[PET-OMat-S (machine-learned potential)] CrCoNi₃ [Cm, No. 8]: volume = 10.8 Å³/atom
[GGA-PBEsol] RbN₃ [I4/mcm, No. 140], on the lattice of KN3: lowest optical phonon at the zone centre (negative if imaginary) = 66.12 cm⁻¹, mean electronic relative permittivity = 2.808, long-wavelength refractive index (mean over directions) = 1.676, birefringence (extraordinary less ordinary index) = -0.231
[r2SCAN+SOC] Mg₄Cu₃Ga [P4/mmm, No. 123], on the lattice of Mg4Au3Ga: calculated band gap = 0.00 eV
[r²SCAN] ordered Zn₀.₅Hg₀.₅S [Pmn2₁, No. 31], -0.75% biaxial strain in the (001) plane: energy relative to the unstrained cell = 0.837 meV/atom, mean in-plane stress, positive in tension = -0.595 GPa